DFT results

Compound, Symmetry, Functional, Remark, Result
ordered Sn0.25Si1.25Ge0.5C, P3m1, PET-OMat-S (machine-learned potential), without LO-TO splitting, top optical phonon 798 cm-1
HfGeO4, Cmmm, r²SCAN+D3(BJ), -, energy of formation -2.7 eV/atom